ordered Ba0.5Sr0.5Tl2O2 (No. 10) by vdW-DF3-opt1 => electron effective mass m* 0.27 m0
BiSb3TeS5 (No. 6) by DFT (PBEsol) => electron effective mass m* 0.25 m0
K5H4F (No. 71) by HISS => electron effective mass m* 0.63 m0
CdGa4P4Se (No. 8) by GAM => electron effective mass m* 0.14 m0
ordered HfS1.5Se0.5 (No. 6), freestanding sheet, 3-layer slab by HISS+SOC => electron effective mass m* 0.42 m0
SnZrBr6 (No. 12), freestanding sheet, 2-layer slab by rVV10 (remark: doubtful) => electron effective mass m* 0.92 m0
ordered In0.25Ga0.75Te0.5S0.5 (No. 6) by rev-vdW-DF2 (remark: doubtful: the gap is so narrow that the bands may be inverted) => electron effective mass m* 0.28 m0
NaAlPb2O6 (No. 146) by HSE06 hybrid DFT => electron effective mass m* 0.27 m0